Calculated properties

formula	space group	method	remark	calculated energy band gap [eV]
K2PmSmS4	P2/m	HSE06	4f levels left out	3.1
AgGaAl₄S₈	P4̄2m	HSE06	-	3.0
C₂H₉N₅O₇	P1̄	r2SCAN+rVV10	-	2.0
CaY₂BiO₆	R3	HSE06	-	1.3
Ti5WIr4	P4/mmm	r²SCAN	-	0.0
Mg₂Zn₁₆Ga	R3m	r²SCAN	-	0.0
C₁₂H₁₇Cl₂N₂O₃Re	P1	r2SCAN+rVV10	-	1.4
C₁₂H₁₂BiCl₃N₂	P1̄	HSE06	-	4.3